## triclinic C$_4$H$_7$K$_3$O$_{12}$P$_2$ (P$\bar{1}$)
r2SCAN+rVV10 shifted to the HSE06 gap results
index of refraction at 43° to the a-axis for a wavelength of 589 nm: 1.47
refractive index at 589 nm at 43° to the c axis: 1.55
refractive index at 589 nm at 56° to the c axis: 1.57